Computed values

1. Sr2ScIn3O8 (R-3m, #166): DD-r2SCANH theoretical band gap 4.69 eV
2. CdHgZn2Te2Se2 (P1): r²SCAN atomic volume 28.6 Å³ per atom